Calculated properties

hexagonal TiO2 (titanium dioxide) [P6_222] by DFT-HSE06 => calculated band gap Eg 4.9 eV; vs measured: TiO2 (phase not stated): band gap 3.0 eV (bulk)
rock-salt HfN [Fm-3m] by revPBE => density of states N(E) averaged over approximately EF ± 0.2 eV 0.299 states/eV per atom, average electron speed at the Fermi level 11.03 10⁵ m/s